According to r²SCAN, the Cu(Pd) defect (site 1 of 3) in orthorhombic ordered LaPd2Ga1.5Al0.5 (C222) (1 out of 12) has a unit-cell parameter a of 6.195 Å, a b-axis lattice constant of 6.235 Å, a unit-cell edge length c of 10.11 Å, a mean distance between the dopant and its 4 nearest neighbours of 2.443 Å and a ΔV_atom/V_atom of -0.485 %.

According to PBEsol, the Ga(Al) defect (site 4 of 6) in tetragonal Al6Co2Ni3Rh (P4mm) (1 out of 24) has a unit-cell parameter a of 2.866 Å, a unit-cell edge length c of 17.29 Å, a mean distance between the dopant and its 8 nearest neighbours of 2.483 Å and a ΔV_atom/V_atom of 0.036 %.